First-principles data

compound & space group & functional & formation enthalpy [eV per atom] \\
\hline
orthorhombic Na2CdSnS4 & Pmn21 & HSE06 & -0.9 \\